GaP (space group F-43m), Ti substituting for Ga at the (110) antiphase boundary, with an in-plane translation away from the ideal structure, q = +1 / r2SCAN (VASP) / Bader charge of Ti (on the site nearest the fault plane): 1.4 e / shortest Ti-P distance (on the site nearest the fault plane): 2.367 Å / displacement of Ti off its site (on the site nearest the fault plane): 0.22 Å / Bader charge of Ti (far from the fault): 1.6 e / shortest Ti-P distance (far from the fault): 2.388 Å / displacement of Ti off its site (far from the fault): 0.01 Å
clean C54-TiSi2(001) slab, surface Ti atom (bonded to 8 Si, and to N of the adsorbate; 0.1 Å below the adsorbate-free surface's top heavy atom) beside reacted NO (split into N (on Si and Ti) and O (on Si and Ti)), 0.64 nm⁻² coverage / r2SCAN on r2SCAN+rVV10 geometries (remark: the thin slab distorts; the surface is metastable, as it has a lower form; other products may be lower) / Bader charge of Ti (ground state): 1.25 e / Bader charge of Ti (with the core hole, counting its charge): 0.85 e
junction of amorphous HfO2 and amorphous SiO2 between TiN(001) slabs with its oxygen content raised by 1.7 atoms per square nanometer, Ti atom (bonded to 5 N at 2.00 to 2.14 Å and 1 H at 2.22 Å; bonded to the added H; in the electrode's outer plane against the amorphous HfO2) at H on O's site (2.1 Å into the amorphous HfO2 from the electrode's outer plane) in a stack / r²SCAN (remark: one small model of the interface) / Bader charge of Ti (ground state): 1.84 e
clean (100) surface of TiN, surface Ti atom (bonded to 5 N, and to C of the adsorbate; 0.1 Å below the adsorbate-free surface's top heavy atom) beside intact adsorbed (benzene)(1,3-cyclohexadiene)ruthenium, 0.86 nm⁻² coverage / r2SCAN on r2SCAN+rVV10 geometries (remark: partly dissociated, with a bond stretched by over 18%) / Bader charge of Ti (ground state): 1.82 e / Bader charge of Ti (with the core hole, counting its charge): 1.44 e
a-HfO2 between two TiN(001) contacts (5.2 extra O/nm²), Ti atom (bonded to 5 N at 1.97 to 2.14 Å; 2.3 Å from the defect's centre; in the electrode's outer plane) at an O vacancy (2.1 Å into the amorphous HfO2 from the electrode's outer plane) in a stack / r²SCAN (remark: one small model of the interface; the stack has a lower, rebuilt form; includes a wider rearrangement of the stack; atoms move off their sites) / Bader charge of Ti (ground state): 1.92 e
InN (space group P63mc), Ti on In's site at the I1 stacking fault on (0001), charge +1 / r²SCAN / Bader charge of Ti (on the site nearest the fault plane): 2.05 e / distance from Ti to its nearest atom (on the site nearest the fault plane): 1.96 Å / Bader charge of Ti (far from the fault): 2.05 e / distance from Ti to its nearest atom (far from the fault): 1.949 Å
amorphous Cu50Ta50 with one added Ti atom, initially placed in the largest voids and relaxed, averaged over sites / r²SCAN (remark: a learned potential made the glass) / Bader charge of Ti (at rest): 1.13 e / Bader volume of Ti (at rest): 10.8 Å³ / magnetic moment of Ti (at rest): 0.1 μB / distance from Ti to its nearest atom (at rest): 2.52 Å
isolated Ti atom on a suspended pristine GaS monolayer, adatom at its binding site / r2SCAN+rVV10 / Bader charge of Ti: 0.98 e / Hirshfeld moment of Ti: 2.50 μB / net spin moment: 4 μB / shortest Ti-S distance: 2.52 Å
α-Al2O3 (0001) (hydroxylated, bridging OH: 15.3 nm⁻²), Ti atom (in Cl2Ti; bonded to 2 Cl, and to 3 O of the surface) of the adsorbed product of the step O-H* + O-TiCl3* → (O)2TiCl2* + HCl (earlier: TiCl4 binds at O-H and loses Cl as HCl), 0.73 nm⁻² coverage / r2SCAN on r2SCAN+rVV10 geometries (remark: the product may have lower forms; less sure, as electrons probably drifted into a level that the hole pulls down) / Bader charge of Ti (with the core hole, counting its charge): 1.93 e / adsorbate's gain of Bader electrons with the core hole (which overstates the charge transfer): 0.75
Al3Sc (space group Pm-3m), Ti migration by the vacancy mechanism, on Al's site, paired with a vacancy of Al / r²SCAN / Bader charge of Ti (at the transition state): 0.69 e / magnetic moment of Ti (at the transition state): 1.30 μB / relaxation volume (at the transition state): 8.8 Å³ / shortest Ti-Al distance (at the transition state): 2.85 Å / shortest Ti-Sc distance (at the transition state): 2.89 Å
one Ti adatom on free-standing monolayer 1H-MoS2 carrying a columnar O double substitution of S, adatom at its binding site / r2SCAN+rVV10 / Bader charge of Ti: 1.44 e / Hirshfeld moment of Ti: 1.14 μB / net spin moment: 2 μB / shortest Ti-O distance: 1.80 Å / shortest Ti-S distance: 2.41 Å / shortest Ti-Mo distance: 2.57 Å
isolated Ti atom on substrate-free 1T-PtSe2 single layer with a cross-layer Se vacancy pair on nearest-neighbour top and bottom sites, adatom at its binding site / r2SCAN+rVV10 / Bader charge of Ti: 1.51 e / Hirshfeld moment of Ti: 0.00 μB / net spin moment: 0 μB / shortest Ti-Pt distance: 2.38 Å